Relaxed structures from a DFT study of La on Hf's site next to a vacancy of O in HfO2 (Pca21); on the O site with 3 Hf at a mean 2.10 Å

They can include metastable forms, forms that only their symmetry keeps from distorting, and reference structures, such as a clean host or a free molecule. Many lattices were held, and may come from another functional. Learned potentials proposed many of the starting structures, and made any amorphous part.

A supercell with the defect (47 Hf, 1 La and 95 O atoms, net moment 1 μB), relaxed in HSE06:
143
Lattice="-5.2461 -10.0602 5.0588 -5.2461 5.0301 -10.1176 5.2461 -5.0301 -10.1176" pbc="T T T"
Hf -0.163 -1.161 -17.687
O -1.399 -4.826 -16.439
O -1.403 0.196 -16.44
O -3.311 -2.869 -15.871
O -0.688 -2.156 -15.879
Hf -2.45 -6.191 -15.177
Hf 0.175 -3.846 -15.175
Hf -2.442 -1.172 -15.167
O -3.848 -5.222 -13.917
O -1.217 -4.827 -13.92
O -3.792 -0.156 -13.917
O -1.198 0.187 -13.91
O -1.968 -7.163 -13.353
O -4.53 -2.873 -13.382
O 0.709 -2.865 -13.359
O -1.913 -2.164 -13.351
O -4.554 -7.893 -13.35
Hf -2.792 -8.877 -12.635
Hf -5.421 -6.195 -12.645
Hf -0.211 -6.182 -12.641
Hf -2.799 -3.858 -12.65
Hf 2.449 -3.863 -12.636
Hf -0.167 -1.17 -12.642
Hf -2.792 1.17 -12.642
O -4.023 -10.245 -11.376
O -1.409 -9.875 -11.383
O -4.026 -5.221 -11.391
O 1.224 -5.224 -11.392
O -1.41 -4.82 -11.378
O 3.873 -4.829 -11.391
O -3.991 -0.197 -11.394
O -1.406 0.202 -11.391
O -0.729 -7.204 -10.85
O -3.373 2.204 -10.862
O -3.333 -7.893 -10.822
O -5.948 -7.199 -10.828
O -3.326 -2.86 -10.842
O 1.923 -2.87 -10.83
O -5.962 -2.237 -10.841
O -0.696 -2.159 -10.82
Hf -2.441 -11.238 -10.119
Hf -5.069 -8.886 -10.108
Hf 0.162 -8.892 -10.082
Hf -2.449 -6.204 -10.118
Hf 2.798 -6.165 -10.072
Hf -5.064 -3.872 -10.109
Hf 0.169 -3.858 -10.111
Hf -2.444 -1.174 -10.12
Hf -5.076 1.15 -10.137
O -3.834 -5.224 -8.861
O -6.452 -4.845 -8.852
O -1.221 -4.84 -8.857
O 4.037 -4.835 -8.852
O -3.85 -0.174 -8.877
O -1.224 0.188 -8.87
O -3.833 -10.258 -8.846
O -1.23 -9.891 -8.843
O 1.397 -5.211 -8.847
O -6.478 0.208 -8.839
O -1.903 -12.266 -8.32
O -4.55 -7.896 -8.295
O -7.19 -7.199 -8.309
O -1.928 -7.204 -8.316
O 3.339 -7.175 -8.282
O -4.536 -2.854 -8.3
O 0.699 -2.862 -8.296
O -7.169 -2.164 -8.317
O -1.926 -2.153 -8.289
O -4.546 2.194 -8.343
O 0.66 -7.933 -8.207
Hf -0.17 -11.236 -7.582
Hf -2.799 -8.89 -7.58
Hf 2.444 -8.878 -7.588
Hf -5.417 -6.205 -7.583
Hf -0.191 -6.216 -7.57
Hf -2.796 -3.862 -7.586
Hf 2.45 -3.853 -7.577
Hf -8.018 -3.836 -7.577
Hf -5.438 -1.168 -7.595
Hf -0.17 -1.166 -7.593
Hf -2.803 1.203 -7.622
O -4.03 -5.203 -6.359
O -4.029 -0.181 -6.354
O -1.396 0.233 -6.362
O -4.03 -10.251 -6.316
O 1.223 -10.256 -6.32
O -1.41 -9.882 -6.329
O -9.263 -5.203 -6.3
O 1.224 -5.234 -6.33
O -6.657 -4.849 -6.324
O -1.41 -4.84 -6.337
O -0.705 -12.218 -5.764
O -3.332 -7.895 -5.771
O -5.962 -7.203 -5.778
O -0.719 -7.216 -5.784
O -8.573 -2.855 -5.772
O 1.922 -2.862 -5.778
O -5.972 -2.174 -5.818
O -0.723 -2.156 -5.768
O -3.332 2.17 -5.803
O -3.299 -2.87 -5.728
Hf -2.467 -1.098 -5.166
Hf -2.453 -11.23 -5.051
Hf 0.175 -8.891 -5.071
Hf -5.08 -3.858 -5.061
Hf 0.183 -3.865 -5.09
Hf 0.179 -13.886 -5.035
Hf -5.071 -8.879 -5.047
Hf -7.687 -6.196 -5.04
Hf -2.458 -6.206 -5.041
O -3.922 -5.29 -3.855
O -1.1 -4.963 -3.872
O -3.843 -10.256 -3.79
O -1.22 -9.87 -3.801
O -9.087 -5.211 -3.789
O -6.484 -4.81 -3.79
O -3.805 -0.175 -3.817
O -1.205 0.091 -3.818
O -7.153 -7.186 -3.258
O 0.588 -2.855 -3.256
O -4.629 -2.757 -3.342
O -1.922 -12.229 -3.244
O -4.555 -7.914 -3.22
O -1.929 -7.206 -3.229
Hf -2.8 -8.887 -2.519
Hf -5.385 -6.17 -2.528
Hf -0.146 -6.242 -2.515
La -2.634 -3.665 -2.536
Hf -0.075 -1.092 -2.511
O -4.035 -10.259 -1.254
O -1.409 -9.889 -1.271
O -4.046 -5.234 -1.211
O -1.284 -4.952 -1.192
O -0.826 -2.253 -0.892
O -3.332 -7.907 -0.702
O -5.95 -7.201 -0.705
O -3.398 -2.804 -0.468
Hf -2.44 -11.233 -0.003
Hf -5.067 -8.874 0
Hf -2.455 -6.205 -0.001
O -3.806 -10.236 1.276
O -3.846 -5.24 1.288
O -4.551 -7.918 1.834
